DFT results

We ran r²SCAN on MgNiAl3 [Pnma] and found that its mean Bader charge (Mg) is 1.53 e, its mean Bader charge (Ni) is -3.99 e and its mean Bader charge (Al) is 0.82 e.